Calculated properties

At the r²SCAN level, Al₂B₂O₇Sr in No. 167 (for T = 300 K) shows a median phonon MFP for thermal transport of 5.2 nm and a median phonon scattering time for heat-carrying modes of 2.0 ps.
At the r²SCAN+rVV10 shifted to the HSE06 gap level, C₂₁H₁₄N₂O₂ in No. 2 shows a direct absorption coefficient at 589 nm of 22 per μm.
According to r²SCAN, the a-ErNbO₄/Si₃Ge insulator-semiconductor interface (remark: a learned potential made the glass; this method failed its lab check) has a dielectric film density of 6.290 g cm⁻³ and an electronic contribution to the insulator's dielectric constant of 4.045.
According to r²SCAN, 193Ir Mössbauer spectroscopy of Ni₂IrCu₂Zn₂ intermetallic in No. 12 has a quadrupolar splitting for Ir of -1.45 mm/s, an electric field gradient Vzz at Ir of -9.38 ×10²¹ V/m² and an asymmetry parameter of the electric field gradient at Ir of 0.12.
According to r²SCAN with spin–orbit coupling, titanium vanadium sulfide (TiV₂S₆) in No. 12 has a magnetic anisotropy energy density of 0.018 MJ/m³ and a magnetocrystalline anisotropy energy of 0.0096 meV per magnetic atom.
According to r²SCAN, 193Ir Mössbauer spectroscopy of calcium rhodium iridium germanide (Ca₂RhIrGe₄) in No. 38 has a quadrupolar splitting for Ir of -2.05 mm/s, an electric field gradient Vzz at Ir of -12.6 ×10²¹ V/m² and an asymmetry parameter of the electric field gradient at Ir of 0.61.
At the r²SCAN+rVV10 level, rubidium mercury cadmium selenide (Rb₂Hg₂CdSe₄) in No. 12 shows an electric field gradient Vzz at Hg of 22.6 ×10²¹ V/m² and an asymmetry parameter of the electric field gradient at Hg of 0.54.
According to r²SCAN, rubidium iron chloride (Rb₃Fe₂Cl₈) in No. 12 has a mean-field estimate of the ordering temperature of 15 K and a paramagnetic Curie temperature θp of -9.8 K.
According to r²SCAN+rVV10 with HSE06 band edges, the lead selenide (110)/strontium metaniobate (010) heterojunction (remark: this method missed its lab check) has a ΔEc (PbSe relative to SrNb₂O₆) of -0.84 eV.
According to LAK, LiF in Fm-3m has a C33 of 137 GPa.
At the r²SCAN level, the 119Sn Mössbauer spectrum of Ba8Sn2Bi in C2/m shows a quadrupolar splitting for Sn of -0.48 mm/s, an electric field gradient Vzz at Sn of 5.74 ×10²¹ V/m² and an asymmetry parameter of the electric field gradient at Sn of 0.14.
According to r²SCAN, strontium iridium oxide (Sr₃Ir₂O₇) in No. 13 has an electric field gradient Vzz at Ir of 22.2 ×10²¹ V/m², an asymmetry parameter of the electric field gradient at Ir of 0.27, an absolute value of the nuclear quadrupole coupling constant of iridium of 438 MHz and a max. NQR freq. (Ir) of 222 MHz.
According to r²SCAN with spin–orbit coupling, TiAgAu₄ intermetallic in No. 47 has a magnetic anisotropy energy density of 0.16 MJ/m³ and a magnetocrystalline anisotropy energy of 0.11 meV per magnetic atom.
According to r²SCAN+rVV10 with HSE06 band edges, Pnma Ca2Ge(011) on R3m GeTe(11-20) (remark: this method missed its lab check) has a ΔEv (Ca₂Ge relative to GeTe) of 0.08 eV and a ΔEc (Ca₂Ge relative to GeTe) of 0.18 eV.
According to r²SCAN+U+rVV10, Co₃O₈Te in No. 12 has a net spin moment of 0.00 μB per atom.
According to r²SCAN with HSE06 band edges, manganese at the yttrium position in YAl3N4 in No. 8 (under the most favorable growth conditions for the defect) (remark: Its formation energy is below zero at every Fermi level, so either the crystal takes up this defect in bulk, or a competing phase that would limit it isn't listed) has a defect formation energy at the valence band maximum (q = 0) of -0.99 eV and a defect formation energy at the valence band maximum (q = -1) of 1.45 eV.